Calculated properties

[r2SCAN-D4/SMD//B3LYP-D4] F⁻-mediated splitting of In(OH)₂(H₂O)-NHIn(OH)₂(H₂O) (InN model cluster) at its In–N bond under aqueous conditions, 3 further explicit waters, etchant at 1 mol/L, a path on which the metal first binds the new group (remark: this method missed its lab check; includes the metal's uptake of water; the metal may hold too few waters; forms with a further bridge, which can be much lower, were left out): Gibbs free energy of the reactant complex relative to the separated reactants at 25 °C = -37.7 kJ/mol, ΔG‡(TS1) vs. separated reactants (In–F formation, 25 °C) = -7.6 kJ/mol, ΔG‡(TS2) with respect to the separated reactants for In–N bond scission at 25 °C = 15.3 kJ/mol, Gibbs free energy of the product complex relative to the separated reactants at 25 °C = -56.5 kJ/mol
[RPBE] interstitial B at the coincidence interface of B20 CoSi(001) with O-terminated α-quartz SiO2(0001), one solute atom per 1.54 nm², matched at 8:7 surface cells, rotated by 0°, SiO2 strained by 2.9% and 1.8% (remark: the same calculation in r2SCAN missed its lab check; an idealized interface, with no sites tried inside the SiO2; the partner has distorted; the host has moments that may be an artifact; the interface was relaxed in a higher electronic state; the conductor would break within itself first; the fracture surfaces are metastable; the bare oxygen-rich face may have a lower form): change in Griffith work of interfacial separation per solute atom (Rice-Wang, negative if embrittling), solute on the CoSi fracture surface = 0.13 eV